Computed values

Crystal; Space group; Case; Theory; Remark; Volume [Å³ per atom]
Pt3Mn4; R3; under an applied pressure of 15 GPa; HSE12s; "not the ground state; doubtful"; 14.8
LaRhNiSnSb; P4/nmm; -; r2SCAN; -; 20.7
ScCu4Cd; F-43m; -; HSE06; -; 14.7
MnRh4Au; P-1; -; SevenNet-l3i5 (machine-learned potential); -; 14.7